ordered PdGe0.5Si0.5 (space group #4) by GGA-PBEsol → mean Pd-site bond distance (CN = 13) 2.843 angstrom
ordered PdNi3Ge0.5Si1.5 (space group #6) by GGA-PBEsol → mean Pd-site bond distance (CN = 13) 2.651 angstrom